Calculated properties

- ordered Zr₀.₂₅Ti₀.₇₅O₂ [C2/m], +1% (001) biaxial strain: LDA calculated band gap Eg 1.91 eV
- LiFe6Ga4 [R-3m], -3% biaxial strain in the (0001) plane: PBEsol calculated band gap Eg 0.00 eV
- MnNbAs₂ [P-3m1], cell parameters taken from MnNbSb₂: PBEsol calculated band gap Eg 0.00 eV
- Pb₂HfSnO₆ [Pmm2]: r²SCAN+rVV10 calculated band gap Eg 2.80 eV